Experiment gives bulk TiAl3 (phase not stated) a band gap of 0 eV (metallic, no gap). We ran DFT-HSE06 on the (111) surface of L12 TiAl3 (Pm-3m) (9.1 Å film) and found that its calculated band gap is 0.00 eV.